wurtzite AlN co-doped with Ca (16.7% of cation sites) and Ti (16.7% of cation sites), (0001) thin film, +3% epitaxial strain, one Al32Ca8Ti8N48 SQS supercell, lowest unconstrained path found for ferroelectric switching of 48 f.u. by PBEsol (remark: not checked against measurements) -> transition-state energy for polarization switching, relative to the initial polar state 36.2 meV per formula unit